Crystal & Case & Theory & Remark & Unrelaxed binding energy of HfCl (cost of removal as a neutral unit, all atoms fixed) [eV] \\
\hline
rearranged form of bare monoclinic HfO2(001), then modified (O replaced by 2 Cl: 2.8 per nm²) & recoil ejection of HfCl from the surface, kick along the outward normal to the group HfCl as a whole with ligands that it shared with its neighbours, which has 4 Hf-O, 1 Hf-Cl and 1 Cl-Hf bonds to the surface and whose Hf lies 3.39 Å below the highest atom, 1.06 nm² cell at 0 K & r²SCAN & not checked against measurements & 20.96 \\